Simulation summary

When AgPdO2 in P2/m is calculated with HSE06 with spin-orbit coupling, the Eg,dir − Eg (HSE06+SOC) is 0.41 eV and the SOC-induced band gap narrowing (HSE06) is 0.00 eV. We ran HSE06 with spin-orbit coupling on the lithium copper tantalum selenide LiCu₂TaSe₄ in P4̄2m and found that its Eg,dir − Eg (HSE06+SOC) is 0.46 eV and its SOC-induced band gap narrowing (HSE06) is 0.02 eV. We ran HSE06 with spin-orbit coupling on AgIn5S8 in F-43m and found that its Eg,dir − Eg (HSE06+SOC) is 0.05 eV and its SOC-induced band gap narrowing (HSE06) is 0.01 eV.